Simulation summary

formula & case & method & remark & log10 of the rate in s⁻¹ per unoccupied site for gas-phase reactant at 1 Torr crossing the barrier at 300 °C & log10 of the rate in s⁻¹ per unoccupied site for gas-phase reactant at 1 Torr crossing the barrier at 400 °C & log10 of the rate in s⁻¹ per unoccupied site for gas-phase reactant at 1 Torr crossing the barrier at 500 °C & log10(k/s⁻¹) from the adsorbed state at 300 °C & log10(k/s⁻¹) from the adsorbed state at 400 °C & log10(k/s⁻¹) from the adsorbed state at 500 °C \\
\hline
adsorbate-free Ge(001)-(2×1) & reaction Si2H6(g) → Si2H5* + H* (dissociative adsorption; Si2H5 goes to the Ge atom and H to the B atom) at the two atoms of one dimer (bare Ge and bare B), 2.56 nm² supercell & transition-state theory on rev-vdW-DF2//r²SCAN+rVV10 & r2SCAN+rVV10 missed its lab check on barriers; a barrierless path may exist; one fragment hasn't reached its own site & 3.7 & 3.5 & 3.3 & 11.3 & 11.5 & 11.7 \\